Calculated properties

| crystal | symmetry | case | theory | remark | result |
|---|---|---|---|---|---|
| the reaction Ir(MeCp)(cod)* → Ir(cyclo[CCH2CH2CHCHCH2CH2CH])(MeCp)* + H* on Ir(111) precovered with 7.4 O per nm² | - | 1.61 nm² cell, cod: 1,5-cyclooctadiene | harmonic transition-state theory on RPBE//rev-vdW-DF2 | includes a transfer of charge that depends on the cell, and is probably overstated; may be too fast, as any rise to the separated fragments isn't counted; the reactant is unbound in this method, so this means little | log10 k_fwd (s⁻¹) at 200 °C -6.3; log10 k_fwd (s⁻¹) at 300 °C -2.9; log10 k_fwd (s⁻¹) at 400 °C -0.6 |
| a-In-Ga-Zn-O (In:Ga:Zn = 1:2:1) containing an O_i defect | - | at a site where it rests at charge 0 as a peroxide ion, with O bonded to Ga at 1.93 Å, Zn at 1.99 Å, and O bonded to Ga at 1.84 Å, Fermi level at the conduction band minimum, against ½O2 | HSE06 | a learned potential made the glass; not checked against measurements, and a related check on crystals missed; one site in one model | defect formation energy, q = 0 0.83 eV; defect formation energy, q = -2 -1.51 eV |
| a 4-atom Sb cluster on bare rutile TiO2(110) | - | unreacted with the surface | HSE06+D3(BJ)//r²SCAN+rVV10 | the same calculation in r2SCAN+rVV10 missed its lab check; depends on the slab's thickness | E(heaped or upright) − E(flat-lying) -0.13 eV |
| vapor-phase conversion of HfHF3 and AlH3 into HfH2F2 and AlH2F by exchange of ligands | - | - | PBE0-D3(BJ)//ωB97X-D3(BJ) | not checked against measurements | enthalpy change of the reaction at 298 K 45.2 kJ mol⁻¹ |
| interstitial B inside the layer in free-standing monolayer 1T-HfS2 | - | - | rev-vdW-DF2 | the same atoms are lower as another defect; such values missed their lab check | (+1/+2) level relative to the valence band maximum 0.17 eV; (+1/+2) level's depth below the conduction band minimum 1.05 eV; (+2/+1) transition level referenced to vacuum -6.35 eV |
| Ru(0001) surface with a (2×2) overlayer of O in hcp hollows at 0.25 ML coverage | - | band of the antisymmetric Ru-C stretch of CH bonded to two C and Ru (mixed with the skeletal bend at CH bonded to two C and Ru; the higher in wavenumber of 2 such; one mode per cell) at the reacting site after the step RuCp2 → C10H9Ru* + H* (RuCp2 dissociates at a C-H bond of a ring), 1.0 nm² cell | r²SCAN+rVV10 | not checked against measurements; the product may have lower forms | I_IR per cell (E ⊥ surface) 0.0 km/mol |
| Si(100)-(2×1) with 0.5 ML NH2 and 0.5 ML H (one of each on every dimer, NH2 all on one side of the row) | - | band of the C-H stretch of CH2 bonded to C and N (the lower in wavenumber of 2 such; 3 modes per cell) at the reacting site after the step N-H* + Hf(NEtMe)4 → N-Hf(NEtMe)3* + HNEtMe, 1.2 nm² cell | PBEsol | the product may have lower forms | intensity-weighted band center in the harmonic approximation 2826 cm-1 |
| amorphous In-Ga-Zn-O (In:Ga:Zn = 1:4:1) | - | O atom (bonded to 1 In and 2 Ga at 1.83 to 2.08 Å), defect-free, quenched sample 7 | LAK on r²SCAN geometries | such values missed their lab check; a learned potential made the glass | C_Q (e²qQ/h) of ¹⁷O 4.69 MHz |
| a bilayer of HfSSe (S-Hf-Se from the bottom) in AbC BaC stacking | - | sites lettered from the bottom, anions in capitals | HSE06-D3(BJ) on r²SCAN+rVV10 geometries | not checked against measurements | potential step ΔV (upper minus lower vacuum) -109.8 mV |
| bulk LaF3 crystal | P-3c1 | etch reaction LaF3(s) + 3 H2O(g) → La(OH)3(g) + 3 HF(g) | ωB97M-V//r²SCAN+rVV10 | only r2SCAN+rVV10 has a lab check's verdict | overall reaction energy per atom removed 6.81 eV |
| H2* → 2 H* on Al-terminated RuAl(100) with 5.6 Cl atoms per nm² preadsorbed | - | 1.07 nm² cell | rev-vdW-DF2 | this method missed its lab check on clean surfaces' barriers; the search may have missed a lower arrangement of the layer | activation energy from the adsorbed reactant 1.02 eV; reverse activation energy relative to the separately adsorbed products 1.51 eV; TS energy vs. gas-phase reactant 0.83 eV; coverage-induced shift of the transition-state energy from its clean-surface value, both relative to the gas phase 0.02 eV |
| hexagonal La2O3 | P-3m1 | Ge on La's site next to interstitial O, charge 0, spin 1/2, about C1 symmetry, nucleus: Ge with 4 O at 1.76 to 1.78 Å, part of the defect, 3.1 Å from the atom with the most spin | DD-PBE0 on HSE06 geometries | this charge is never the stable one; the isotropic part lacks core polarization | isotropic ⁷³Ge hyperfine constant 8.93 MHz; anisotropic ⁷³Ge hyperfine coupling constant b (A∥ = a + 2b) 0.18 MHz |
| H interstitial near the o-HfO2(100)/a-Al2O3 interface | - | 3.6 Å into the amorphous Al2O3 from interface 1, bonded to 1 O at charge +1, bonded to 2 Al at charge -1, Fermi level at the VBM of orthorhombic HfO2, against H2 molecules | r2SCAN | one site in one model; not checked against measurements | formation energy (q = 0) 2.42 eV; formation energy (q = -1) 4.07 eV |
| water attack on cluster-modeled SiGe (Si(GeH3)(OH)F-GeH3) with Si-Ge bond rupture in aqueous solution | - | 3 further explicit waters, in pure water, associative path | ωB97M-V/SMD//B3LYP-D4 | this method missed its lab check | relative Gibbs energy of the pre-reactive complex (25 °C, separated reactants as zero) 11.5 kJ mol⁻¹; ΔG_TS1 vs. isolated reactants (Si–O bond making plus 2 H transfers, T = 25 °C) 60.0 kJ mol⁻¹; free energy of intermediate 1 (adduct) at 25 °C with respect to the separated reactants 59.0 kJ mol⁻¹; relative free energy of TS2 at 25 °C (Si-Ge cleavage, separated reactants taken as zero) 69.5 kJ mol⁻¹; G_rel of intermediate 2 after bond scission and attachment of a new group to the center (25 °C, reference: separated reactants) 44.2 kJ mol⁻¹; ΔG(separated reactants → TS3) at 25 °C with 2 H transfers in TS3 50.1 kJ mol⁻¹ |
| cubic calcia | Fm-3m, no. 225 | in tension along [111], other stresses relaxed | r2SCAN | past the first instability in r2SCAN | ε_trans along [1-10] at ε_axial = +35% 0.1 %; ε_trans along [1-10] at ε_axial = +37.5% 0.6 %; ε_trans along [1-10] at ε_axial = +40% 1.1 %; ε_trans along [1-10] at ε_axial = +42.5% 1.7 %; ε_trans along [1-10] at ε_axial = +45% 2.3 %; ε_trans along [1-10] at ε_axial = +47.5% 2.9 % |
| F on O's site in amorphous In-Zn oxide (In:Zn = 5:1) | - | at an O site originally bonded to Zn at 1.86 Å, Zn at 1.98 Å, In at 2.04 Å | r2SCAN | a learned potential made the glass; not checked against measurements; one site in one model | Fermi level, counted upwards from the conduction band minimum, at which the ion takes two electrons and parts into a neutral O vacancy and a distant ion (charge +1) 0.50 eV |
| HfSiO4 | I41/amd | Ti on Hf's site next to a vacancy of Hf, charge -2, atom: Ti with 7 O at 1.83 to 2.16 Å, part of the defect | PBEsol ΔSCF on r²SCAN geometries | such values missed their lab check, which had only other elements | Ti 2p binding energy minus that of titanium substituting for hafnium in charge state 0 -0.82 eV |
| SiO2 on the polar faces of 4H-SiC | - | O atom (bonded to 2 Si at 1.63 to 1.66 Å with an angle of 164°; 3.5 Å from the defect's centre; 1.0 Å into the amorphous SiO2 from the interface at the Si face (0001) of 4H-SiC) at an O vacancy with added F (charge 0; spin moment 1 μB; 1.0 Å into the amorphous SiO2 from the interface at the Si face (0001) of 4H-SiC) in a stack | PBEsol ΔSCF on HSE06 geometries | atoms' shifts narrowly missed their lab check; one small model of the interface; the mean of any spin-split line | O 1s chemical shift from the average binding energy in the bulk-like region of the amorphous SiO2 in the absence of the defect -0.50 eV |
| interstitial H in amorphous In-Hf-O with an In/Hf atomic ratio of 5/1 | - | mean over samples | r2SCAN | a learned potential made the glass; the activation energy is too high, to judge by measurements on In-Ga-Zn oxides | migration energy for long-range transport measured from the global-minimum site, charge state +1 1.28 eV |
| single manganese adatom at an A-type step, with its square microfacet, on Au(111) | - | - | RPBE | the same calculation in r2SCAN+rVV10 missed its lab check on metal adatoms | E_ads(step foot) relative to the gas-phase atom (negative = exothermic) -2.950 eV |
| Pd replacing one Ni atom in the topmost atomic layer of the Ni-terminated (100) surface of δ-Ni2Si | - | axes b < a < c | rev-vdW-DF2 | this method missed its lab check on pure metals; the clean slab may be magnetic | formation energy of substitutional Pd on the Ni site, referenced to solid Pd and ferromagnetic solid Ni -0.39 eV |
| vapor-phase conversion of MoH(O)2Cl and BH3 into MoH2(O)2 and BH2Cl by exchange of ligands | - | - | ωB97X-D3(BJ) | - | entropy change of the reaction at 298 K and 1 bar 6.3 J/(mol K); reaction zero-point energy change ΔE_ZPE 0.9 kJ mol⁻¹ |
| CH3CHNCH3* on Co/Si-terminated CoSi2(110) | - | - | rev-vdW-DF2 | - | minimum bond length from adsorbed-species carbon to surface silicon 1.95 Å; minimum bond length from adsorbed-species nitrogen to surface silicon 1.74 Å; C–C bond length in the adsorbate 1.53 Å; carbon–nitrogen bond length in the adsorbate 1.46 Å |
| zincblende gallium monoarsenide | - | N_As–S_As center, charge 0, spin 1/2, about Cs symmetry, nucleus: Ga with 1 N at 2.08 Å, 2 As at 2.55 Å and 1 S at 2.72 Å, with the most spin | DD-PBE0 on HSE06 geometries | this charge is never the stable one; probably depends on the cell's size; the isotropic part lacks core polarization | isotropic hyperfine parameter a(⁶⁹Ga) 2077 MHz; b(⁶⁹Ga) (axial hf term, A∥ = a + 2b) 15.2 MHz |